zinc-blende GaSb, biaxially strained by +1.5% in the (110) plane | M05 | theoretical VBM–CBM gap 1.2 eV [experiment: unstrained GaSb (sphalerite, F-43m): band gap 0.72 eV (at Γ)]
Ag2SiS3 in Cmc21 | AM05 | m_h* (harmonic average over directions) 0.746 m_0